DFT results

Within PBEsol, rhombohedral B1 Br1 Cd2 Cl1 K1 O3 (space group R3, #146) is found to have a bulk modulus B_0 of 23 GPa.
orthorhombic Al2 Cd3 Ga1 Ir6 (space group Cmmm, #65) was studied in rev-vdW-DF2, where its density of states within about 0.4 eV of the Fermi energy equals 0.454 states/eV per atom.
Within HSE06, CrCu2Pd (space group P4/mmm) is found to have a ΔH_f of -0.11 eV/atom.
rhombohedral F6 In1 Ta1 (space group R-3m, #166) was studied in LDA, where its mean atomic volume equals 14.8 Å³/atom.
BaCaAgAu2 (space group I-4m2) was studied in LDA+SOC (remark: doubtful: it includes the strain energy of another functional's geometry), where its ΔH_f equals -0.55 eV/atom.
Within r2SCAN0, Sr2CdSe3 (space group Immm) is found to have a calculated energy gap of 3.32 eV.
tetragonal ordered AuMg0.5Zn0.5 (space group P4/mmm, #123) was studied in SOGGA, where its elastic stiffness c33 equals 120.9 GPa, its elastic stiffness c44 equals 67.23 GPa and its Poisson's ratio (Hill) equals 0.380.
hexagonal Ca1 Cd1 Si1 (space group P6_3/mmc, #194) was studied in LDA, where its elastic stiffness c33 equals 43.39 GPa, its elastic stiffness c44 equals 40.94 GPa, its Poisson's ratio (Hill) equals 0.230, its longitudinal sound speed in the polycrystalline material equals 4.678 km s⁻¹, its polycrystalline transverse sound velocity equals 2.772 km s⁻¹ and its Debye temperature derived from elastic moduli equals 326.9 K.